Simulation summary

| compound | space group | method | remark | result | lab value |
|---|---|---|---|---|---|
| CuDy₂RbSe₄ | Cmcm | hybrid DFT (HSE06) | 4f levels left out | computed direct band gap 1.95 eV | - |
| Cs₂S₂ | Immm | hybrid DFT (HSE06) | - | computed direct band gap 2.92 eV | - |
| AlYO₃ perovskite | - | hybrid DFT (HSE06) | - | computed direct band gap 7.46 eV; computed Eg (with SOC) 7.42 eV; crystal density 5.37 g/cm3; formation energy ΔEcp relative to the most competing phases 7 meV/atom | density = 5.37 g/cm³ (perovskite, single crystal) |
| FeK₃O₃ | C2/m | r²SCANh | - | computed direct band gap 3.28 eV; crystal density 2.96 g/cm3; formation energy ΔEcp relative to the most competing phases 10 meV/atom | - |
| Al₂Cu₂Te₃S | C2 | hybrid DFT (HSE06) | - | computed direct band gap 2.05 eV | - |
| alpha-quartz BeF2 | P3121 | hybrid DFT (HSE06) | - | computed direct band gap 11.05 eV | - |
| InSbS4 | I-4 | hybrid DFT (HSE06) | - | computed direct band gap 2.92 eV | - |
| elpasolite-type AlNaRb₂F₆ | - | hybrid DFT (HSE06) | - | computed direct band gap 9.46 eV | - |